Simulation summary

| formula | symmetry | system | functional | remark | result | expt. |
|---|---|---|---|---|---|---|
| Lu2O2S | P-3m1 | - | r²SCAN | - | rigidity modulus 76 GPa; modulus of elasticity in tension 193 GPa | - |
| AsBeGeP | #9 | - | r²SCAN | - | crystal density 4.19 g/cm³; signed distance to the hull of all other phases (positive above) 3 meV per atom; cohesive energy 3.77 eV/atom | - |
| AlB$_3$Be$_6$Ga$_8$N$_{24}$Si$_6$ | #1 | - | a calculation of effective masses (r²SCAN on HSE06's structure, without spin-orbit coupling) | - | energy separation between the highest and second-highest valence bands at the VBM k-point 0.03 eV | - |
| Li$_2$Sn$_2$Sr$_2$Te$_5$ | #164 | - | G0W0 from r²SCAN (with r²SCAN's spin-orbit coupling added) | - | theoretical smallest direct gap from G0W0 with spin-orbit coupling 1.23 eV; theoretical energy difference between the lowest direct and fundamental quasiparticle gaps (G₀W₀ including spin–orbit coupling) 0.00 eV | - |
| Ga$_3$Pt$_2$ | #164 | - | r²SCAN | - | E$_f$ -0.60 eV/atom | - |
| Ta$_2$W$_3$Zn | #129 | - | r²SCAN | - | atomic volume 16.4 Å³ per atom | - |
| (100)-oriented Er$_3$NZn surface | #62 | - | r²SCAN | - | E$_{vac}$ − E$_F$ 2.62 eV | - |
| In4GeTe4 | I-4 | - | r²SCAN+rVV10 | - | atomic volume 34.1 Å³ per atom | - |
| UHf3C4 | Pm-3m | - | r²SCAN | - | atomic volume 13.2 Å³ per atom | - |
| O$_3$RbReS | #14 | - | r²SCAN | - | net spin moment 0.00 μB/atom | - |
| InS | #139 | - | HSE | - | theoretical smallest direct band-gap energy E$_g$,dir 1.74 eV | InS (β, orthorhombic): smallest direct gap 2.58 eV |
| Au$_7$Ga$_4$Ni$_{12}$ | #12 | - | r²SCAN | - | rigidity modulus 38 GPa; modulus of elasticity in tension 105 GPa | - |
| (110)-oriented Cu$_3$O$_4$V surface | #121 | - | r²SCAN+rVV10 | perhaps lowered by a distortion | surface energy γ 0.69 J m-2 | - |
| PrHg<sub>3</sub>Te | Cmcm, orthorhombic | (010) face, slab: large | learned potential, on a structure that it relaxed and DFT didn't | - | ΔE_O* (MLFF energy and relaxation, not DFT-relaxed) 2.88 eV; ML-potential ΔE$_{ads}$(OOH) on the ML-relaxed, not DFT-relaxed, structure 4.81 eV; adsorption energy difference (O minus OOH) from a machine-learning interatomic potential at its own optimized geometry without DFT reoptimization -1.93 eV | - |
| BeCa$_{16}$La$_7$O$_{48}$Sb$_8$ | #1 | - | r²SCANh | - | atomic volume 13.7 Å³ per atom | - |
| AuCs$_2$Ga$_7$ | #166 | - | r²SCAN+rVV10 | - | E$_f$ -0.13 eV/atom | - |
| zincblende BSb | - | - | HSE | - | atomic volume 17.8 Å³ per atom | - |
| O$_4$SrY$_2$ | #62 | - | r²SCAN | - | crystal density 5.35 g/cm³; signed distance to the hull of all other phases (positive above) -11 meV per atom; cohesive energy 6.68 eV/atom | density 5.28 g/cm³ (ceramic, 298 K, bulk density of sintered sample, 98.8% dense) |
| W2P | P4/nmm | - | vdW-DF-cx | - | atomic volume 14.6 Å³ per atom | - |
| (221)-oriented Ir$_5$Mn$_3$ surface | #65 | - | RPBE | - | ΔE_H (RPBE) -0.49 eV | - |
| Na$_2$SSe$_3$SiZn | #1 | - | HSE | - | theoretical smallest direct band-gap energy E$_g$,dir 3.51 eV | - |
| Ni3Bi2S2 | I213 | - | r²SCAN+rVV10 | - | rigidity modulus 25 GPa; modulus of elasticity in tension 69 GPa | - |
| Na$_{10}$H(CH$_3$)(CN$_2$)$_4$ | #2 | - | derived from HSE06, and from the study of self-trapping (r²SCAN+rVV10, with the carrier's self-interaction removed), with any spin-orbit correction | - | theoretical conduction band minimum relative to the small hole polaron level, with any spin-orbit correction to E$_g$ 2.14 eV | - |
| Ca3GdPd11AuO16 | Cm | - | r²SCAN | - | crystal density 8.06 g/cm³; signed distance to the hull of all other phases (positive above) 53 meV per atom; cohesive energy 4.59 eV/atom | - |